Simulation summary

Formula, Symmetry, Theory, Remark, ΔE_mix vs. C222 Cs2Li2TiTe4 and C222 Cs2Ag2TiTe4 [meV atom⁻¹]
monoclinic AgCs2LiTe4Ti, P2, r2SCAN meta-GGA, doubtful: it includes the strain energy of another functional's geometry, 1.468